Computed values

* hydrolysis of the Si–F bond in SiH₂(SiH₃)–F (a cluster model of halogen-etched silicon) in aqueous solution, associative mechanism, in pure water, 3 extra water molecules treated explicitly: DLPNO-CCSD(T)/CBS//B3LYP-D4 plus ωB97M-V/SMD solvation (remark: this method missed its lab check; the change with temperature is unreliable) log10 of the pseudo-first-order Eyring rate constant per bond in s⁻¹ at 80 °C in pure water -0.8, log10 of the pseudo-first-order Eyring rate constant per bond in s⁻¹ at 160 °C in pure water 0.2
* a 3-atom Mo cluster on bare TiN(111), ending in Ti, lowest flat-lying form: DFT-PBEsol (remark: includes a change of the slab's own moment; the slab's magnetism may be an artefact) shortest Mo-Mo distance in the cluster 2.25 Å, shortest adsorbate–Ti(surface) distance 2.36 Å, net atomic charge summed over the cluster, Bader method -1.57 e, Σm_Hirshfeld over the cluster atoms (spin only) 0.0 μB, E_adh, frozen free-cluster reference (positive = bound) 11.43 eV